At the r²SCAN-D4//PBE0-D3(BJ) level, the gas-phase reaction Sc(NHMe)3 → Sc(NHMe)2 + NHMe (remark: not checked against measurements) shows a bond dissociation enthalpy at 298 K of 368.9 kJ/mol.
According to ωB97M-V//PBE0-D3(BJ), the gas-phase reaction AlH2(vinyl) → AlH2 + vinyl (remark: not checked against measurements) has a bond dissociation enthalpy at 298 K of 390.1 kJ/mol, a Gibbs energy of reaction at 298 K and 1 bar of 343 kJ/mol, a Gibbs energy of reaction at 500 K and 1 bar of 310 kJ/mol and a Gibbs energy of reaction at 700 K and 1 bar of 278 kJ/mol.
At the CCSD(T)//PBE0-D3(BJ) level, the gas-phase reaction Ru(cod)(CO)3 → Ru(cod)(CO)2 + CO (cod: 1,5-cyclooctadiene) shows a bond dissociation enthalpy at 298 K of 132.3 kJ/mol.
According to ωB97M(2)//PBE0-D3(BJ), the gas-phase reaction TeCl(OtBu) → TeCl + OtBu (remark: not checked against measurements; spin-orbit coupling is treated only roughly) has a bond dissociation enthalpy at 298 K of 235.8 kJ/mol.
According to PBE0-D3(BJ), the gas-phase reaction GeF3(OH) → GeF2(OH) + F has a bond dissociation enthalpy at 298 K of 504.1 kJ/mol and a reaction entropy at 298 K and 1 bar of 146 J/(mol K).
At the r²SCAN-D4//PBE0-D3(BJ) level, the gas-phase reaction MgPhCl → MgCl + Ph (remark: not checked against measurements) shows a bond dissociation enthalpy at 298 K of 270.7 kJ/mol.
At the PBE0-D3(BJ) level, the gas-phase reaction AlH2(NH2) → AlH(NH2) + H (remark: not checked against measurements) shows a bond dissociation enthalpy at 298 K of 338.7 kJ/mol and a reaction entropy at 298 K and 1 bar of 121 J/(mol K).
According to CCSD(T)//PBE0-D3(BJ), the gas-phase reaction InH2(OEt) → InH(OEt) + H (remark: not checked against measurements) has a bond dissociation enthalpy at 298 K of 293.6 kJ/mol.